Simulation summary

Calculations on CaWSe4 in P2/c with hybrid DFT (HSE06) yield a calculated lowest direct bandgap of 0.932 eV.
Calculations on orthorhombic Ba3VN3 in Cmcm with hybrid DFT (HSE06) yield a calculated lowest direct bandgap of 0.947 eV.
With r2SCAN+D3(BJ), we obtain for monoclinic AlGa3Te3Se in Cm an enthalpy of formation of -0.50 eV/atom.
With hybrid DFT (HSE06), we obtain for tetragonal Na2ZnSnSe4 in I-42m (I-42m order with 33% unlike pairs) an enthalpy of formation of -0.78 eV/atom.
With sX-LDA, we obtain for D03 Ni3Sn (at 16 GPa) a density of states N(E) averaged over approximately EF ± 0.2 eV of 0.364 states/eV per atom and an average Fermi velocity of 8.995 10⁵ m/s.
Calculations on Cd2SnSe3S in Cm with DFT (r2SCAN) yield an electron effective mass m* of 0.19 m_0.
With DFT (LDA), we obtain for monoclinic Sr2W3O8 in C2/m (remark: doubtful: it includes the strain energy of another functional's geometry) an enthalpy of formation of -2.69 eV/atom.
With DFT (r2SCAN), we obtain for orthorhombic ZrRu3N4 in Cmmm (at 6 GPa) a volume of 10.1 Å³ per atom.
Calculations on baddeleyite-type TiO2 in P21/c (+3% uniaxial strain along [010], other dimensions held) with DFT (r2SCAN) yield a ΔE vs. the undeformed cell of 9.778 meV atom⁻¹ and a uniaxial stress σ (positive in tension) of 10.79 GPa.
With DFT (r2SCAN), we obtain for In2Ga2N3As in Pm an enthalpy of formation of -0.04 eV/atom.
Calculations on orthorhombic Ag2CuF4 in Cmce with mTASK yield a maximum site-projected spin moment of 0.747 μB.
With DFT (LDA), we obtain for monoclinic AgInSn in C2/m (-2% uniaxial strain along [001]) a density of states N(E) averaged over approximately EF ± 0.2 eV of 0.456 states/eV per atom.